3C-SiC (F-43m), C on Si's site next to interstitial H, 3C polytype, charge 0, spin 1/2, about C3v symmetry, nucleus: C with 3 C at 1.57 Å and 1 H at 1.65 Å, part of the defect and with the most spin
functional: hybrid DFT (HSE06)
principal ¹³C hyperfine value (smallest in size): 34.8 MHz
principal ¹³C hyperfine value (middle in size): 34.8 MHz
principal ¹³C hyperfine value (largest in size): 190 MHz
core-polarization part of the isotropic ¹³C hyperfine coupling: -62.6 MHz